Calculated properties

Compound	Case	Theory	Bader charge of Nb (ground state) [e]
baddeleyite (ZrO2)	Sr-for-Zr substitution neighboring a Nb-for-Zr substitution (Sr_{Zr}–Nb_{Zr}), charge -1, atom: Nb with 7 O at 1.84 to 2.26 Å, part of the defect	r²SCAN	2.80